First-principles data

- MoAs2 (C2/m), (010) surface, 6.6 Å film: PBEsol DOS within ~0.2 eV of EF 0.677 states/eV per atom
- LuIrAl (10-10) surface (P-62m, no. 189), 6.0 Å thick: vdW-DF-C09 (remark: doubtful) DOS within ~0.2 eV of EF 0.534 states/eV per atom
- MnFeHfSi2 (100) surface (I-4m2, no. 119), 7.4 Å thick: LDA DOS within ~0.2 eV of EF 0.962 states/eV per atom, DOS spin polarization near EF -3.91 %, highest spin magnetic moment among all atomic sites 2.474 Bohr magnetons
- YNi4As2 (001) surface (P42/mnm, no. 136), 3.7 Å thick: LDA DOS within ~0.2 eV of EF 0.873 states/eV per atom
- MnAgZn (P4/nmm), (110) surface, 5.9 Å film: HSE06 DOS within ~0.2 eV of EF 0.238 states/eV per atom
- CaMgYZn (110) surface (P4mm, no. 99), 12.6 Å thick: SCAN+rVV10 DOS within ~0.2 eV of EF 0.922 states/eV per atom
- PdCuZnAl (110) surface (F-43m, no. 216), 8.4 Å thick: r²SCAN DOS within ~0.2 eV of EF 0.327 states/eV per atom
- CaMgIn (001) surface (Pnma, no. 62), 13.1 Å thick: PBEsol DOS within ~0.2 eV of EF 0.734 states/eV per atom